Calculated properties

1. PtAl2 in Fm-3m, N trapped at a vacancy of Al, N next to 4 Al, one Pt atom moved from its own site to a site of Al, including the vacancy's formation, N taken from NH3 with release of H2, removed Al referred to the pure element: r2SCAN (remark: not checked against measurements) solution energy E_sol excluding zero-point energy 3.69 eV, ZPE-corrected solution energy 3.26 eV
2. interstitial Sn in amorphous TaN, largest-void insertion with ionic relaxation, mean of the per-site values: r2SCAN (remark: not checked against measurements; a learned potential made the glass; the glass settled further at some sites) solution energy relative to bulk Sn 1.92 eV
3. Ti₂N (dititanium nitride) in P4₂/mnm, nitrogen-site gold: r2SCAN (remark: not checked against measurements) heat of solution of gold (references: bulk Au, N2) 8.21 eV
4. amorphous SiO2, one CO2 molecule, at one cell's lowest site, centred 3.17 Å from the nearest atom of the undisturbed glass, closest contact O to O 3.04 Å: rev-vdW-DF2 on r2SCAN+rVV10 geometries (remark: not checked against measurements; a learned potential made the glass) solution energy E_sol (gas-phase reference, negative = bound) -0.41 eV
5. Si40C44H60 model of a-SiC:H at 42 at% H, one Cl2 molecule, lowest-energy site in one cell, centered 2.67 Å from the nearest atom of the pristine glass, shortest contact Cl–H 2.07 Å: r2SCAN+rVV10 (remark: not checked against measurements; the glass is a bond-switching model; for the intact gas, which may also react with the glass) solution energy E_sol (gas-phase reference, negative = bound) -0.50 eV, zero-point vibrational energy (ZPVE) correction to the solution energy 0.02 eV
6. one Pb interstitial in porous carbon-doped oxide (SiCOH) with a methyl-to-Si ratio of 2/3, q = 0, average of the lowest-energy sites of the cells: DD-PBE0 on r2SCAN geometries (remark: not checked against measurements; the glass is a bond-switching model) incorporation energy relative to an isolated Pb atom -0.13 eV
7. NbC in Fm-3m, #225, H_i center, H absorbed from H2 gas into its preferred site, coordinated to 1 C: RPBE on rescaled r2SCAN geometries (remark: not checked against measurements; the defect's cell may have distorted, which slightly raises its energy) solution energy E_sol excluding zero-point energy 2.08 eV, solution energy E_sol with r²SCAN ZPE 2.23 eV
8. an extra Cu atom in amorphous Ru50Zr50, relaxed from the largest voids, mean over sites: RPBE on r2SCAN geometries (remark: not checked against measurements; a learned potential made the glass) solution energy relative to bulk Cu 0.11 eV, solution energy at the saddle point of the lowest-barrier hop, relative to bulk Cu 0.74 eV
9. single In impurity atom in a borosilicate glass of composition four B to 15 Si, charge state +3, EF at midgap, averaged over the lowest-energy site of each cell: r2SCAN (remark: not checked against measurements; the glass is a bond-switching model) solution energy relative to bulk In 7.43 eV, incorporation energy relative to an isolated In atom 5.04 eV
10. MoN in Pnma, #62, H_i center, lowest-energy site, H referenced to gas-phase H2: PBEsol on rescaled r2SCAN geometries (remark: not checked against measurements; the defect's cell may have distorted, which slightly raises its energy) solution energy E_sol excluding zero-point energy 1.89 eV, solution energy E_sol with r²SCAN ZPE 2.01 eV
11. NiSi in Pnma, #62, V_Ni–S complex, S coordination: 4 Si + 1 Ni, vacancy E_f included, S ref.: H2S with H2 evolved, Ni ref.: pure element: RPBE on rescaled r2SCAN geometries (remark: not checked against measurements) solution energy E_sol excluding zero-point energy 3.68 eV, solution energy E_sol with r²SCAN ZPE 3.60 eV
12. Ir in Fm-3m, #225, one nitrogen atom captured by a single vacancy, N coordination: 3 Ir, incl. E_f(vacancy), N source: NH3, H2 released: RPBE on rescaled r2SCAN geometries (remark: not checked against measurements) solution energy E_sol excluding zero-point energy 4.67 eV, solution energy E_sol with r²SCAN ZPE 4.26 eV